compound	space group	method	lowest optical phonon frequency at Γ (imaginary shown as negative) [cm^-1]
FePt3Pd3	Cm	EAM (force field)	71.62